| Formula | Symmetry | System | Functional | Remark | E_f [eV] |
|---|---|---|---|---|---|
| Ba6PtS5 | C2/m | neutral Ba vacancy (site 2 of 2), 36-atom cell, from the pure elements | PBEsol | - | 7.28 |
| Ta4V2C3 | P3m1, trigonal | neutral vacant carbon site (site 2 of 3), vs. pure elements, 36 atoms/cell | HSE06 | doubtful: it includes the strain energy of another functional's geometry | 3.36 |
| TaRu2RhAl2 | P4mm, tetragonal | neutral vacant ruthenium site (site 4 of 4), vs. pure elements, 48 atoms/cell | PET-OMat-S (machine-learned potential) | - | 1.38 |
| BaGd2O4 | Fd-3m, cubic | neutral barium self-interstitial, vs. pure elements, 28 atoms/cell | r2SCAN | doubtful: a label or description may not fit the structure that was computed | 2.70 |
| CsRbNa2S2 | P4mm | neutral Na vacancy, 48-atom cell, from the pure elements | PET-OMat-S (machine-learned potential) | - | 1.55 |
| CsNi2F6 | I41/amd, tetragonal | neutral vacant cesium site, vs. pure elements, 36 atoms/cell | r2SCAN | - | 5.82 |
| aluminum | P31m, trigonal | neutral vacancy (site 3 of 4), vs. pure elements, 54 atoms/cell | PBEsol | - | 0.78 |
| Ti2MoC2Si | P3m1, trigonal | neutral molybdenum on the titanium site (site 3 of 4), vs. pure elements, 48 atoms/cell | HSE06 | doubtful: it includes the strain energy of another functional's geometry | 1.77 |
| NbRh5Si | P4/mmm | neutral N interstitial, 28-atom cell, from the pure elements | r2SCAN+D3(BJ)+SOC | - | 0.36 |
| TaNbN | P-3m1, trigonal | neutral vacant nitrogen site (next to 6 Ta), vs. pure elements, 24 atoms/cell | r2SCAN | - | 2.78 |
| Ge4SeTe3 | Pm, monoclinic | neutral selenium on the tellurium site (site 1 of 2), vs. pure elements, 32 atoms/cell | PBEsol | - | -0.25 |
| RuRh2Pt6 | C2/m, monoclinic | neutral ruthenium on the rhodium site, vs. pure elements, 36 atoms/cell | HSE06 | doubtful: it includes the strain energy of another functional's geometry | 0.06 |
| SrPuO4 | R-3m, rhombohedral | neutral plutonium on the strontium site, vs. pure elements, 24 atoms/cell | N12 | doubtful: it includes the strain energy of another functional's geometry | -3.47 |
| K2Sb2SeTe3 | P1, triclinic | neutral selenium on the antimony site (site 1 of 2), vs. pure elements, 32 atoms/cell | MS1 | doubtful: it includes the strain energy of another functional's geometry | 1.12 |
| Sc2C3N6 | C2/m | neutral C vacancy (site 1 of 2), 33-atom cell, from the pure elements | PET-OMAD-S (machine-learned potential) | - | 2.36 |
| HgZnTe2 | P1, triclinic | neutral vacant tellurium site (site 2 of 6), vs. pure elements, 24 atoms/cell | HSE06 | - | 1.70 |